Computed values

Cu (copper) in Fm-3m, unsupported 0.62-nm-thick nanosheet with (111) faces, made, 3-atomic-layer slab, ordered H adsorption on the top side at a coverage of 9 × 10¹⁴ atoms/cm², conduction along [1-21] at 300 K; PBEsol on rescaled r2SCAN geometries (remark: not checked against measurements); ballistic conductance per width 6.05 G₀/nm; ballistic conductance per cross-sectional area 0.760 ×10¹⁵ S/m²; ratio to the bulk's ballistic conductance per area 0.668; ratio to the bulk's conductivity (at the same constant relaxation time) 0.491; ratio to the clean film's ballistic conductance (along the same crystal direction) 0.631
CuAl₂ (copper dialuminide) in I4/mcm, unsupported 2.26-nm-thick nanosheet with (110) faces, made, 21-layer slab, Al-terminated on both sides, outermost Al–Al interlayer spacing 1.35 Å before relaxation, transport along [1-1-1] at 300 K; PBEsol on rescaled r2SCAN geometries (remark: not checked against measurements); ballistic conductance per width 23.4 G₀/nm; ballistic conductance per cross-sectional area 0.801 ×10¹⁵ S/m²; ratio to the bulk's ballistic conductance per area 0.815; ratio to the bulk's conductivity (at the same constant relaxation time) 0.633
Ir (iridium) in Fm-3m, unsupported 1.16-nm-thick nanosheet with (100) faces, made, 6-atomic-layer slab, ordered H adsorption on the top side at a coverage of 6.7 × 10¹⁴ atoms/cm², conduction along [011] at 300 K; RPBE on rescaled r2SCAN geometries (remark: not checked against measurements); ballistic conductance per width (Fermi level shifted by -0.2 eV) 21.2 G₀/nm; ballistic conductance per width (Fermi level shifted by -0.1 eV) 19.7 G₀/nm; ballistic conductance per width (Fermi level shifted by +0.1 eV) 19.1 G₀/nm; ballistic conductance per width (Fermi level shifted by +0.2 eV) 19.9 G₀/nm
NbAs (niobium arsenide) in I4₁md, unsupported 0.45-nm-thick nanosheet with (112) faces, made, Nb-terminated upper face, dissimilar lower face, 4 atomic layers, I ∥ [1-10] at 300 K; PBEsol on rescaled r2SCAN geometries (remark: not checked against measurements; gapped, so only thermal carriers conduct and the value is very unsure); ballistic conductance per width 0.195 G₀/nm; ballistic conductance per cross-sectional area 0.0336 ×10¹⁵ S/m²; ratio to the bulk's ballistic conductance per area 0.547; ratio to the bulk's conductivity (at the same constant relaxation time) 0.212
IrAl in Pm-3m, unsupported 0.43-nm-thick nanosheet with (111) faces, made, 5 atomic planes, both outermost planes Al, [1-21] transport at 300 K; DFT (r2SCAN) (remark: not checked against measurements); ballistic conductance per width (Fermi level shifted by -0.2 eV) 5.10 G₀/nm; ballistic conductance per width (Fermi level shifted by -0.1 eV) 4.80 G₀/nm; ballistic conductance per width (Fermi level shifted by +0.1 eV) 3.17 G₀/nm; ballistic conductance per width (Fermi level shifted by +0.2 eV) 2.93 G₀/nm
RuAl (ruthenium aluminide) in Pm-3m, unsupported 1.05-nm-thick nanosheet with (110) faces, made, 5-atomic-layer slab, ordered Cl adsorption on the top side at a coverage of 7.9 × 10¹⁴ atoms/cm², conduction along [001] at 300 K; RPBE on rescaled r2SCAN geometries (remark: not checked against measurements; functionals differ widely on its moments; the adsorbed atoms are so close that they probably repel and overlap); ballistic conductance per width 15.7 G₀/nm; ballistic conductance per cross-sectional area 1.14 ×10¹⁵ S/m²; ratio to the bulk's ballistic conductance per area 0.919; ratio to the bulk's conductivity (at the same constant relaxation time) 0.619; ratio to the clean film's ballistic conductance (along the same crystal direction) 1.02
MoP (molybdenum phosphide) in P-6m2, unsupported 3.02-nm-thick nanosheet with (0001) faces, made, 19 atomic planes, both outermost planes Mo, [1-100] transport at 300 K; DFT (r2SCAN) (remark: not checked against measurements); ballistic conductance per width (Fermi level shifted by -0.2 eV) 22.3 G₀/nm; ballistic conductance per width (Fermi level shifted by -0.1 eV) 23.4 G₀/nm; ballistic conductance per width (Fermi level shifted by +0.1 eV) 20.3 G₀/nm; ballistic conductance per width (Fermi level shifted by +0.2 eV) 20.0 G₀/nm
W in Im-3m, free-standing 0.67 nm thick (110) film, 3 atomic layers, with 7 Cl atoms/nm² adsorbed in an ordered layer on the top face, 300 K, current along [001]; PBEsol on rescaled r2SCAN geometries (remark: not checked against measurements; the adsorbed atoms are so close that they probably repel and overlap); ballistic conductance per width 8.33 G₀/nm; ballistic conductance per cross-sectional area 0.964 ×10¹⁵ S/m²; ratio to the bulk's ballistic conductance per area 0.975; ratio to the bulk's conductivity (at the same constant relaxation time) 0.583; ratio to the clean film's ballistic conductance (along the same crystal direction) 0.671
Mo (molybdenum) in Im-3m, unsupported 2.9-nm-thick nanosheet with (110) faces, made, 13-atomic-layer slab, ordered H adsorption on the top side at a coverage of 7.1 × 10¹⁴ atoms/cm², conduction along [1-1-1] at 300 K; PBEsol on rescaled r2SCAN geometries (remark: not checked against measurements); ballistic conductance per width (Fermi level shifted by -0.2 eV) 41.5 G₀/nm; ballistic conductance per width (Fermi level shifted by -0.1 eV) 42.8 G₀/nm; ballistic conductance per width (Fermi level shifted by +0.1 eV) 46.6 G₀/nm; ballistic conductance per width (Fermi level shifted by +0.2 eV) 50.7 G₀/nm
MoSi₂ (molybdenum disilicide) in I4/mmm, unsupported 1.95-nm-thick nanosheet with (001) faces, made, 15-atomic-layer slab, both surfaces Si-terminated, unrelaxed spacing of 1.29 Å to the subsurface Mo layer, T = 300 K, transport along [010]; RPBE on rescaled r2SCAN geometries (remark: not checked against measurements); ballistic conductance per width (Fermi level shifted by -0.2 eV) 6.49 G₀/nm; ballistic conductance per width (Fermi level shifted by -0.1 eV) 4.75 G₀/nm; ballistic conductance per width (Fermi level shifted by +0.1 eV) 5.61 G₀/nm; ballistic conductance per width (Fermi level shifted by +0.2 eV) 7.32 G₀/nm
NiAl in Pm-3m, free-standing 0.72 nm thick (100) film, 5 atomic layers, both faces Al-terminated, with 6.1 H atoms/nm² adsorbed in an ordered layer on the top face, 300 K, current along [010]; RPBE on rescaled r2SCAN geometries (remark: not checked against measurements); ballistic conductance per width 7.47 G₀/nm; ballistic conductance per cross-sectional area 0.794 ×10¹⁵ S/m²; ratio to the bulk's ballistic conductance per area 0.823; ratio to the bulk's conductivity (at the same constant relaxation time) 0.870
Ru (ruthenium) in P6₃/mmc, unsupported 0.64-nm-thick nanosheet with (0001) faces, made, 3-atomic-layer slab, ordered O adsorption on the top side at a coverage of 7.9 × 10¹⁴ atoms/cm², conduction along [1-100] at 300 K; PBEsol on rescaled r2SCAN geometries (remark: not checked against measurements); ballistic conductance per width (Fermi level shifted by -0.2 eV) 11.3 G₀/nm; ballistic conductance per width (Fermi level shifted by -0.1 eV) 11.3 G₀/nm; ballistic conductance per width (Fermi level shifted by +0.1 eV) 11.4 G₀/nm; ballistic conductance per width (Fermi level shifted by +0.2 eV) 10.3 G₀/nm
ZrN (zirconium nitride) in Fm-3m, unsupported 0.69-nm-thick nanosheet with (100) faces, made, 3 monolayers, 300 K, transport along [001]; RPBE on rescaled r2SCAN geometries (remark: not checked against measurements); ballistic conductance per width (Fermi level shifted by -0.2 eV) 7.15 G₀/nm; ballistic conductance per width (Fermi level shifted by -0.1 eV) 7.74 G₀/nm; ballistic conductance per width (Fermi level shifted by +0.1 eV) 8.01 G₀/nm; ballistic conductance per width (Fermi level shifted by +0.2 eV) 8.33 G₀/nm
Ag (silver) in Fm-3m, unsupported 0.41-nm-thick nanosheet with (100) faces, made, 2 monolayers, 300 K, transport along [001]; PBEsol + non-self-consistent spin-orbit coupling on rescaled r2SCAN geometries (remark: not checked against measurements); ballistic conductance per width 5.40 G₀/nm; ballistic conductance per cross-sectional area 1.03 ×10¹⁵ S/m²; ratio to the bulk's ballistic conductance per area 1.19; ratio to the bulk's conductivity (at the same constant relaxation time) 1.10
CoSi₂ (cobalt disilicide) in Fm-3m, unsupported 1.13-nm-thick nanosheet with (110) faces, made, 6 monolayers, 300 K, transport along [1-10]; RPBE on rescaled r2SCAN geometries (remark: not checked against measurements); ballistic conductance per width 9.42 G₀/nm; ballistic conductance per cross-sectional area 0.639 ×10¹⁵ S/m²; ratio to the bulk's ballistic conductance per area 0.816; ratio to the bulk's conductivity (at the same constant relaxation time) 0.638
TaSi2 in P6222, free-standing 0.44 nm thick (0001) film, 2 atomic layers, 300 K, current along [10-10]; DFT (r2SCAN) (remark: not checked against measurements); ballistic conductance per width 4.74 G₀/nm; ballistic conductance per cross-sectional area 0.840 ×10¹⁵ S/m²; ratio to the bulk's ballistic conductance per area 2.36; ratio to the bulk's conductivity (at the same constant relaxation time) 2.95